{"compound": "zinc-blende LiI", "space_group": "F-43m", "method": "the relaxation of a second structure type (r2SCAN+rVV10)", "uncorrected DFT energy gap in the rock-salt (B1) phase [eV]": 4.96}